[DFT (PBE)] Mg2TiGeO6 [R3]: reciprocal of the direction-averaged inverse hole effective mass = 1.643 m0, excess enthalpy over a mechanical mixture of R-3 MgTiO3 and R-3 MgGeO3 = 25.09 meV/atom, frequency of the highest optical mode at Γ in the computed cell = 680.9 1/cm
[r2SCAN meta-GGA] orthorhombic CdIn2S4 [Ama2]: reciprocal of the direction-averaged inverse hole effective mass = 0.619 m0 [experimental value: CdIn2S4 (Fd-3m): hole mass = 0.3 m_e]
[DFT (PBEsol)] monoclinic Ge4SnTe5 [Cm] (remark: doubtful: the gap is so narrow that the bands may be inverted): reciprocal of the direction-averaged inverse hole effective mass = 0.069 m0
[rev-vdW-DF2] MoO3-II (remark: doubtful): reciprocal of the direction-averaged inverse hole effective mass = 1.737 m0
[DFT-LDA] Mg2CdZn3Se6 [P31m]: reciprocal of the direction-averaged inverse hole effective mass = 0.310 m0, G_VRH = 20.74 GPa, modulus of elasticity (Hill average) = 55.81 GPa, frequency of the highest optical mode at Γ in the computed cell = 308.1 1/cm, excess enthalpy over a mechanical mixture of P3m1 MgZnSe2 and P3m1 CdZnSe2 = -0.746 meV/atom
[r2SCAN meta-GGA] Pt2S2Se4Ti, freestanding sheet: reciprocal of the direction-averaged inverse hole effective mass = 0.342 m0
[DFT-LDA] monoclinic Mo2S3Se3W [Cm]: reciprocal of the direction-averaged inverse hole effective mass = 0.742 m0
[RPBE] orthorhombic In2N5Sc3 [Immm]: reciprocal of the direction-averaged inverse hole effective mass = 0.546 m0
[DFT (PBEsol)] triclinic B3C6NP2 [P1]: reciprocal of the direction-averaged inverse hole effective mass = 0.374 m0, G_VRH = 293.8 GPa, modulus of elasticity (Hill average) = 660.8 GPa, frequency of the highest optical mode at Γ in the computed cell = 1114 1/cm, excess enthalpy over a mechanical mixture of Pmm2 BC2N and Pmm2 BC2P = 104.9 meV/atom
[PBE+D3(BJ)] monoclinic CdCl4Mg [C2/m], freestanding sheet, 2-layer (remark: doubtful): reciprocal of the direction-averaged inverse hole effective mass = 1.721 m0
[DFT (PBEsol)] orthorhombic Bi3O4ScSe2 [Amm2]: reciprocal of the direction-averaged inverse hole effective mass = 0.678 m0, frequency of the highest optical mode at Γ in the computed cell = 556.6 1/cm
[r2SCAN meta-GGA] tetragonal Ba6O10SiSn [I-42m] (remark: doubtful): reciprocal of the direction-averaged inverse hole effective mass = 1.271 m0